| formula | symmetry | theory | bulk modulus [GPa] |
|---|---|---|---|
| monoclinic Ga4Al2As5P | No. 8 | PBEsol | 72 |
| NbMo3 | P4/mmm | PET-OMAD-S (machine-learned potential) | 230 |
| CsKCd2AsP | C2/m | PBEsol | 30 |
| monoclinic NaHgI3 | No. 12 | PET-OMat-S (machine-learned potential) | 10 |